First-principles data

amorphous phase of InGaZnO4 (270 K/ps quench), O atom (bonded to 2 In and 1 Ga; 2.76 Å from the defect) at an O vacancy holding one H (charge -1; as H on metal; the missing O was bonded to 2 In, 1 Ga and 1 Zn; nearest metals In at 1.9 Å, Ga at 1.9 Å, Zn at 2.0 Å, In at 2.7 Å and Ga at 3.6 Å)
functional: HSE06 on r2SCAN geometries
remark: such values missed their lab check; a learned potential made the glass; it may ionize in a larger cell; metals trap two of the electrons, and in HSE06 such forms are almost never as stable as charge +1
¹⁷O quadrupolar coupling constant C_Q: 6.76 MHz